DFT results

tetragonal MgCuSi2As4 in I-4 by r2SCAN → states at the Fermi level per eV per atom of its element (Cu 3d) 0.81, states at the Fermi level per eV per atom of its element (Si 3p) 0.11, states at the Fermi level per eV per atom of its element (As 4s) 0.025, states at the Fermi level per eV per atom of its element (As 4p) 0.94
trigonal Ti3VGe2C2 in P3m1 by r2SCAN → states at the Fermi level per eV per atom of its element (Ti 3d) 0.64, states at the Fermi level per eV per atom of its element (V 3d) 0.94, states at the Fermi level per eV per atom of its element (Ge 4s) 0.015, states at the Fermi level per eV per atom of its element (Ge 4p) 0.21, states at the Fermi level per eV per atom of its element (C 2p) 0.053
tetragonal WCrAl2 in P4mm by r2SCAN → states at the Fermi level per eV per atom of its element (W 5d) 0.44, states at the Fermi level per eV per atom of its element (Cr 3d) 0.78, states at the Fermi level per eV per atom of its element (Al 3p) 0.12
tetragonal Ti5CuGa4 in P4/mmm by r2SCAN → states at the Fermi level per eV per atom of its element (Ti 3d) 0.80, states at the Fermi level per eV per atom of its element (Cu 3d) 0.11, states at the Fermi level per eV per atom of its element (Ga 4s) 0.009, states at the Fermi level per eV per atom of its element (Ga 4p) 0.11
tetragonal Ba2Pt4Ga3Al in P-4m2 by r2SCAN → states at the Fermi level per eV per atom of its element (Ba 5d) 0.44, states at the Fermi level per eV per atom of its element (Pt 5d) 0.32, states at the Fermi level per eV per atom of its element (Ga 4s) 0.086, states at the Fermi level per eV per atom of its element (Ga 4p) 0.43, states at the Fermi level per eV per atom of its element (Al 3p) 0.57
rhombohedral RhIr4 in R-3m by r2SCAN → states at the Fermi level per eV per atom of its element (Rh 4d) 1.21, states at the Fermi level per eV per atom of its element (Ir 5d) 0.90
tetragonal Ti2V2Rh in I4/mmm by r2SCAN → states at the Fermi level per eV per atom of its element (Ti 3d) 0.67, states at the Fermi level per eV per atom of its element (V 3d) 1.05, states at the Fermi level per eV per atom of its element (Rh 4d) 0.26
tetragonal Ca4Ni3In16 in P4/mmm by r2SCAN → states at the Fermi level per eV per atom of its element (Ca 3d) 0.36, states at the Fermi level per eV per atom of its element (Ni 3d) 0.40, states at the Fermi level per eV per atom of its element (In 5s) 0.074, states at the Fermi level per eV per atom of its element (In 5p) 0.29
tetragonal MgZr2Al in P4/mmm by r2SCAN → states at the Fermi level per eV per atom of its element (Zr 4d) 0.96, states at the Fermi level per eV per atom of its element (Al 3p) 0.24
triclinic AgCu2IrCl8 in P-1 by r²SCAN+U → states at the Fermi level per eV per atom of its element (Ag 4d) 0.66, states at the Fermi level per eV per atom of its element (Cu 3d) 0.55, states at the Fermi level per eV per atom of its element (Ir 5d) 1.43, states at the Fermi level per eV per atom of its element (Cl 3p) 0.36
Y3Pt4Ga4 in Immm by r2SCAN → states at the Fermi level per eV per atom of its element (Y 4d) 0.78, states at the Fermi level per eV per atom of its element (Pt 5d) 0.20, states at the Fermi level per eV per atom of its element (Ga 4s) 0.047, states at the Fermi level per eV per atom of its element (Ga 4p) 0.40
trigonal Zr2Ni4ZnAl in P-3m1 by r2SCAN → states at the Fermi level per eV per atom of its element (Zr 4d) 0.94, states at the Fermi level per eV per atom of its element (Ni 3d) 0.41, states at the Fermi level per eV per atom of its element (Zn 3d) 0.018, states at the Fermi level per eV per atom of its element (Al 3p) 0.69